formula  symmetry  functional  B0 [GPa]
Sn₂Au₂La₃  C2/m  DFT (r2SCAN)  66
LaYIn2  Fm-3m  DFT (r2SCAN)  56
InSc₄SiN₂  P6̄m2  DFT (r2SCAN)  120
BiGdO₄  C2/c  DFT (r2SCAN)  137